Computed values

GePt8Si3 in C2/m, #12 / WC (remark: doubtful: it includes the strain energy of another functional's geometry) / ΔHf: -0.7 eV per atom
TiW2CN2 in P-6m2, neutral W-on-Ti antisite, 24-atom cell, from the pure elements / PBE (remark: doubtful: it includes the strain energy of another functional's geometry) / E_f: 2.3 eV